We ran GGA-PBEsol on La3YRh4 in Cm and found that its bulk modulus is 90 GPa.